Co incorporated on the Ni sublattice (9-fold site) in MgScNi (P31m) (substituted fraction x = 1/9) was studied in r2SCAN, where its substitution energy equals 0.73 eV.